Calculated properties

rhombohedral TlAgMnSnCl6 (R3, rhombohedral); MACE-MPA-0 (machine-learned potential); volume per atom 27.7 A^3/atom
hexagonal LuAgSi (P-62m, hexagonal), applied [1-100]–[11-20] shear of +1.12%; r2SCAN; electronic density of states near the Fermi level (within about 0.2 eV) 0.127 states/eV per atom; E_strain 0.460 meV per atom; shear stress 0.698 GPa
tetragonal Ag2AlGaS4 (I-42m, tetragonal); PBEsol (remark: without LO-TO splitting); highest optical phonon frequency at Γ 438 cm⁻¹
hexagonal Mo2VN (P63/mmc, hexagonal); vdW-DF-cx; electronic density of states near the Fermi level (within about 0.2 eV) 0.772 states/eV per atom
tetragonal SrCu2GeS4 (I-42m, tetragonal), lattice fixed to that of CaCu2GeS4; HSE06; computed band-gap energy 2.63 eV; vs experimental value: unstrained SrCu2GeS4 (trigonal): band gap 2.8 eV
tetragonal RbCuFeTe2 (I-4m2, tetragonal); LDA (remark: not the ground state); net spin moment 0.74 μB/atom
6R-tantalum diselenide, P = 4.5 GPa; HSE06+D3(BJ); electronic density of states near the Fermi level (within about 0.2 eV) 0.402 states/eV per atom
monoclinic MnO4 (P2/m, monoclinic), alternating spin-up and spin-down (001) planes; rev-vdW-DF2; electronic density of states near the Fermi level (within about 0.4 eV) 0.686 states/eV per atom; maximum spin magnetic moment on a single atom 0.960 μ_B; energy referenced to the solution from a ferromagnetic initial guess 40.20 meV per Mn atom